Calculated properties

crystal	space group	system	theory	remark	result
Ru	P63/mmc	randomly placed W atoms on Ru sites, 6.2 per 100 lattice sites	r2SCAN on PBEsol geometries	-	electronic density of states at the Fermi energy, N(EF) 0.74 states/(eV atom)
W	Im-3m	randomly distributed substitutional Ag on W sites, 12.0 defects per 100 lattice sites	LDA on PBEsol geometries	-	electronic density of states at the Fermi energy, N(EF) 0.55 states/(eV atom)
Al3Hf	I4/mmm	unsupported 1.41-nm-thick nanosheet with (112) faces, made, D0_22 structure, 6 atomic layers thick	PBEsol + non-self-consistent spin-orbit coupling on rescaled r2SCAN geometries	-	electronic density of states at the Fermi energy, N(EF) 0.436 states/(eV atom)
Al3Ni2	P-3m1	unsupported Ø 0.42 nm nanowire with [0001] axial orientation, made, 5-atom Al3Ni2 repeat unit	RPBE on rescaled r2SCAN geometries	run without spin, though it may be magnetic	electronic density of states at the Fermi energy, N(EF) 0.850 states/(eV atom)
CaSi	Cmcm	randomly distributed substitutional Ca on Si sites, concentration 12% on the silicon sublattice, 6.2 per 100 sites overall	r2SCAN on PBEsol geometries	many defects may have changed form on relaxing	electronic density of states at the Fermi energy, N(EF) 0.48 states/(eV atom)
Mo	Im-3m	randomly distributed substitutional Pd on Mo sites, 12.0 defects per 100 lattice sites	PBEsol	-	electronic density of states at the Fermi energy, N(EF) 0.75 states/(eV atom)
Re	P63/mmc	unsupported Ø 0.65 nm nanowire with [0001] axial orientation, made, 10 atoms in one repeat length	PBEsol on rescaled r2SCAN geometries	-	electronic density of states at the Fermi energy, N(EF) 0.837 states/(eV atom)
CoSi	P213	unsupported 1.75-nm-thick nanosheet with (100) faces, made, 32-atomic-layer slab, both surfaces Co/Si-terminated and cut 0.87 Å above the next Co/Si layer, ordered F adlayer on the top surface at 5.2 atoms/nm²	RPBE on rescaled r2SCAN geometries	functionals differ widely on its moments	DOS at EF per conductor atom 0.445 states/(eV atom)
Cu	Fm-3m	randomly distributed substitutional F on Cu sites, 2.9 defects per 100 lattice sites	PBEsol	many defects may have changed form on relaxing	electronic density of states at the Fermi energy, N(EF) 0.30 states/(eV atom)
AlCo	Pm-3m	random distribution of interstitial oxygen, 2.8 for every 100 sites of the host lattice, starting from ferromagnetic order	r2SCAN on PBEsol geometries	the interstitials may not be on their most stable site; this functional tends to overestimate metals' moments	electronic density of states at the Fermi energy, N(EF) 0.27 states/(eV atom)
Rh	Fm-3m	randomly distributed substitutional Ge on Rh sites, 12.0 defects per 100 lattice sites	r2SCAN on PBEsol geometries	-	electronic density of states at the Fermi energy, N(EF) 1.1 states/(eV atom)
AlTi	P4/mmm	unsupported Ø 1.01 nm nanowire with [100] axial orientation, made, indices of the four-atom cell, 20 atoms per repeat, Al10Ti10	PBEsol on rescaled r2SCAN geometries	-	electronic density of states at the Fermi energy, N(EF) 1.03 states/(eV atom)
AlCu3	Pmmn	unsupported 1.26-nm-thick nanosheet with (100) faces, made, a shorter than b, 6 atomic layers	PBEsol on rescaled r2SCAN geometries	-	electronic density of states at the Fermi energy, N(EF) 0.364 states/(eV atom)
AsTa	I41md	unsupported 1.17-nm-thick nanosheet with (001) faces, made, 8-atomic-layer slab, asymmetric termination, ordered O adsorption on the Ta-terminated top side at a coverage of 8.4 × 10¹⁴ atoms/cm²	RPBE on rescaled r2SCAN geometries	-	DOS at EF per conductor atom 0.267 states/(eV atom)
Ru2Si	Pnma	unsupported Ø 0.61 nm nanowire with [010] axial orientation, made, 9-atom Ru6Si3 repeat unit	PBEsol on rescaled r2SCAN geometries	-	electronic density of states at the Fermi energy, N(EF) 1.07 states/(eV atom)
Al	Fm-3m	randomly placed F atoms on Al sites, 5.8 per 100 lattice sites	r2SCAN on PBEsol geometries	many defects may have changed form on relaxing	electronic density of states at the Fermi energy, N(EF) 0.35 states/(eV atom)
AlPt	P213	site-exchange disorder, chemical long-range order 0.00 on a scale from 0 for random to 1 for ordered	r2SCAN on PBEsol geometries	the lattice partly rebuilt itself on relaxing; a cell changed shape, which a film might not allow; not fully relaxed	electronic density of states at the Fermi energy, N(EF) 0.30 states/(eV atom); energy per atom relative to the perfect crystal 0.272 eV per atom
Al2Cu	I4/mcm	unsupported 0.8-nm-thick nanosheet with (100) faces, made, atomic layers: 8, termination: Al on both faces, as-cut spacing to next Al layer: 1.09 Å, adsorbate: ordered O on top face, coverage: 3.5 atoms/nm²	PBEsol on rescaled r2SCAN geometries	partly reconstructed from the ideal cut	DOS at EF per conductor atom 0.273 states/(eV atom)
Al3Sc	Pm-3m	free-standing 2.53 nm diameter [100] nanowire, 120 atoms per repeat, as Al90Sc30	r2SCAN	-	electronic density of states at the Fermi energy, N(EF) 0.315 states/(eV atom)
non-crystalline Ru54W36N10	-	melt-quench model	LDA on PBEsol geometries	not fully relaxed; a learned potential made the glass	Fermi-level density of states 0.77 states/(eV atom)
AsNb	I41md	unsupported 2.95-nm-thick nanosheet with (001) faces, made, 20-atomic-layer slab, asymmetric termination, ordered H adsorption on the Nb-terminated top side at a coverage of 8.3 × 10¹⁴ atoms/cm²	PBEsol + non-self-consistent spin-orbit coupling on rescaled r2SCAN geometries	functionals differ widely on its moments	DOS at EF per conductor atom 0.277 states/(eV atom)
AuAl2	Fm-3m	free-standing 0.85 nm thick (110) film, 4 atomic layers	r2SCAN	-	electronic density of states at the Fermi energy, N(EF) 0.401 states/(eV atom)
Ag	Fm-3m	unsupported 1.19-nm-thick nanosheet with (111) faces, made, 5-atomic-layer slab, ordered O adsorption on the top side at a coverage of 6.9 × 10¹⁴ atoms/cm²	r2SCAN	magnetic here, unlike the bulk, perhaps spuriously	DOS at EF per conductor atom 0.302 states/(eV atom)
HfN	Fm-3m	unsupported 0.68-nm-thick nanosheet with (100) faces, made, 3-layer slab	PBEsol + non-self-consistent spin-orbit coupling on rescaled r2SCAN geometries	-	electronic density of states at the Fermi energy, N(EF) 0.373 states/(eV atom)